DFT results

At the r2SCAN level, LaScPtNiZn4 in No. 38 shows a V/N of 17.8 Å3/atom. According to r2SCAN, tin at the aluminum position in Y3AlN in No. 221 (substituted fraction x = 1/8) has a cell parameter a of 4.771 Å, an average distance from the dopant site to its 12 nearest neighbors of 3.402 Å and a volume change per atom of 0.100 %.